1. HfNi2Si2 in No. 139: r2SCAN+rVV10 DOS within ~0.2 eV of EF 0.496 states/eV per atom
2. Hf2TiMnAl3 in No. 183: DFT (r2SCAN) (remark: doubtful) DOS within ~0.2 eV of EF 0.468 states/eV per atom, spin polarisation near the Fermi level 39.85 %, maximum site-projected spin moment 3.416 Bohr magnetons
3. BaCd2 in No. 227, fixed BaIn2 cell: MS-PBEl DOS within ~0.2 eV of EF 0.942 states/eV per atom
4. Zr3Ga in No. 59, fixed Ti3Ga cell: hybrid DFT (HSE06) DOS within ~0.2 eV of EF 0.678 states/eV per atom
5. CrRu2Zn in Fm-3m, at 10 GPa: SCAN DOS within ~0.2 eV of EF 0.519 states/eV per atom, mean Fermi velocity ⟨vF⟩ 3.166 10⁵ m/s
6. Y4ScAl5 in No. 123: r2SCAN+rVV10 DOS within ~0.2 eV of EF 0.363 states/eV per atom
7. NbCoGa2 in No. 123, uniaxial strain ∥ [100]: -1%: HSE12s DOS within ~0.2 eV of EF 0.388 states/eV per atom, spin polarisation near the Fermi level -34.43 %, maximum site-projected spin moment 1.908 Bohr magnetons
8. Mo2NiRh in No. 65: DFT (LDA) DOS within ~0.2 eV of EF 0.852 states/eV per atom, mean Fermi velocity ⟨vF⟩ 3.763 10⁵ m/s
9. RbMoSeO6 in No. 149: DFT (r2SCAN) (remark: doubtful: a missing or small moment may come from starting with too little spin, or none) DOS within ~0.2 eV of EF 0.190 states/eV per atom
10. NiPtGe in No. 216: MS1 DOS within ~0.2 eV of EF 0.554 states/eV per atom, mean Fermi velocity ⟨vF⟩ 4.907 10⁵ m/s
11. AlRuPdIn in No. 216: hybrid DFT (HSE06) DOS within ~0.2 eV of EF 0.306 states/eV per atom, mean Fermi velocity ⟨vF⟩ 6.167 10⁵ m/s, Hill-averaged shear modulus GH 57.95 GPa, E_VRH 156.9 GPa, elastic tensor component C11 230.0 GPa, elastic tensor component C12 152.9 GPa
12. Nb6Cr in C2/m, -0.5% uniaxial strain along [100]: DFT (r2SCAN) DOS within ~0.2 eV of EF 1.199 states/eV per atom, elastic strain energy 0.006 meV atom⁻¹, uniaxial stress σ (positive in tension) -0.454 GPa
13. CuO in F-43m, +1.2% uniaxial strain along [110]: MS-B86bl DOS within ~0.2 eV of EF 1.201 states/eV per atom, mean Fermi velocity ⟨vF⟩ 2.747 10⁵ m/s, elastic strain energy -0.234 meV atom⁻¹, uniaxial stress σ (positive in tension) 0.087 GPa
14. NiSn in P63/mmc: BLYP DOS within ~0.2 eV of EF 0.598 states/eV per atom, mean Fermi velocity ⟨vF⟩ 6.349 10⁵ m/s
15. IrRhCdGa in No. 216: OFR2 DOS within ~0.2 eV of EF 0.306 states/eV per atom, mean Fermi velocity ⟨vF⟩ 7.431 10⁵ m/s
16. ZnSc2Au in No. 225: DFT (LDA) DOS within ~0.2 eV of EF 0.785 states/eV per atom, mean Fermi velocity ⟨vF⟩ 3.695 10⁵ m/s